## H loss from cyclo[C(CH2CH3)CH2CH2CH2CH]* to the surface, giving cyclo[C(CH2CH3)CH2CH2CHCH]* + H*, on Rh(100)
rev-vdW-DF2 results
remark: this method missed its lab check
activation energy (Ea) relative to the adsorbed reactant state: 0.28 eV
ETS − E(gas-phase reactant): -1.35 eV

## amorphous In-Zn oxide (In:Zn = 1:2), O atom (bonded to 2 In and 2 Zn; 3.35 Å from the defect) at an O vacancy (charge 0; the missing O was bonded to 2 In and 2 Zn; nearest metals Zn at 2.1 Å, Zn at 2.2 Å, In at 2.3 Å, In at 2.6 Å and Zn at 3.3 Å)
LAK on r2SCAN geometries results
remark: such values missed their lab check; a learned potential made the glass
¹⁷O quadrupole coupling constant (C_Q): 2.64 MHz

## molybdenum interstitial in amorphous Al3O3N, charge state +3, averaged over the lowest-energy site in each cell
r2SCAN meta-GGA results
remark: a learned potential made the glass
net atomic charge of Mo from Bader analysis: 1.75 e
total magnetisation: 3 Bohr magnetons

## clean Ru(0001) surface, band of the symmetric Ru-C stretch of CH bonded to two C and Ru (mixed with the skeletal bend at CH bonded to two C and Ru; one mode per cell) at the reacting site before the step C5H5* → C5H4* + H* (earlier: Cp is adsorbed alone), 1.0 nm² supercell
r2SCAN+rVV10 results
remark: such values missed their lab check in r2SCAN+rVV10
harmonic wavenumber: 309 cm^-1
harmonic frequency with H replaced by D: 304 cm^-1

## monoclinic gallium(III) oxide, nearest-neighbor C(O)–Zn(Ga) pair, charge 0, spin 1/2, on the Ga site with 4 O at a mean 1.84 Å and the O site with 3 Ga at a mean 1.87 Å, about C1 symmetry, nucleus: Ga with 4 O at 1.81 to 2.00 Å, 2.85 Å from the atom with the most spin
DD-PBE0 on HSE06 geometries results
⁶⁹Ga quadrupole coupling constant: 45.8 MHz
spin density integrated over the atom's Voronoi cell: 0.003 electrons

## single Co interstitial in bond-switching amorphous SiO2 of ordinary density, charge state +1, EF at midgap, averaged over the lowest-energy site of each cell
r2SCAN meta-GGA results
remark: not checked against measurements; the glass is a bond-switching model
E_sol (ref. bulk Co): 2.50 eV
incorporation energy relative to an isolated Co atom: -2.12 eV

## the reaction SiH3CH3* → CH3* + SiH3* on Si-terminated CoSi2(111) precovered with 1.8 PF3 per nm², 1.12 nm² cell
RPBE//rev-vdW-DF2 results
remark: not checked against measurements
energy of reaction with all species adsorbed separately: -0.30 eV

## O vacancy close to the Ge(110)/GeO2 interface, d = 5.2 Å from interface 1 into a-GeO2, local coordination 2 × Ge
HISS results
remark: one site in one model; one charge is only metastable; the same calculation in HSE06 missed its lab check
energy of the +2/+1 charge transition level above the valence-band maximum of germanium: -0.17 eV
energy of the +2/0 charge transition level above the valence-band maximum of germanium: -0.83 eV
energy of the +1/0 charge transition level above the valence-band maximum of germanium: -1.48 eV

## amorphous gallium zinc oxide with an atomic Ga:Zn ratio of 1:1, O atom (bonded to 2 Ga and 1 Zn; 4.00 Å from the defect) at an O vacancy holding one H (charge +1; as H on metal; the missing O was bonded to 1 Ga and 3 Zn; nearest metals Zn at 2.0 Å, Zn at 2.0 Å, Ga at 2.1 Å, Zn at 2.1 Å and Ga at 3.2 Å)
LAK on r2SCAN geometries results
remark: such values missed their lab check; a learned potential made the glass
¹⁷O quadrupole coupling constant (C_Q): 5.70 MHz

## amorphous indium gallium oxide with an atomic In:Ga ratio of 1:1, O atom (neighbours In at 2.13 Å (which has 6 O), In at 2.14 Å (5 O), In at 2.16 Å (6 O)), quenched, defect-free, sample ID 5
r2SCAN meta-GGA results
remark: not checked against measurements; a learned potential made the glass
O 1s BE shift (initial state only) vs. mean O BE of the defect-free film: -0.35 eV

## bare ZnO(10-10) in the wurtzite structure, ordered monolayer of the thiol C6H6S (R-SH → RS* + H*, R = phenyl, H* on a surface anion), 2.98 molecules/nm², 1 per cell
BEEF-vdW on rev-vdW-DF2 geometries results
remark: not checked against measurements
energy change per molecule on reaction of the gas with the uncoated surface (negative if energy is released): -2.03 eV

## the gas-phase protolysis TaH3Cp2 + HI → TaH2Cp2I + H2
ωB97M-V//ωB97X-D3(BJ) results
Eckart tunneling correction factor for the highest transition state at 100 °C: 1.2
Eckart tunneling correction factor for the highest transition state at 200 °C: 1.1
Eckart tunneling correction factor for the highest transition state at 300 °C: 1.1
Eckart tunneling correction factor for the highest transition state at 400 °C: 1